Simulation summary

Formula & System & Method & Remark & Surface segregation energy of a substitutional solute from bulk TiSi$_2$ onto the TiSi$_2$ fracture surface (< 0 when bound) [eV] \\
\hline
S_Ti at the coincidence-site interface between C54 TiSi$_2$(001) and TiN(111) terminated by N & one solute atom in 1.38 nm², cells matched 7:19 at the surfaces, in-plane twist 4.2°, TiN strains -3.1% and -3.6%, abc setting ordered shortest to longest & r2SCAN & not checked against measurements; an idealized interface, with no sites tried inside the TiN; may depend strongly on the coverage; the host has moments that may be an artifact; the conductor would break within itself first; the fracture surfaces are metastable & -5.96 \\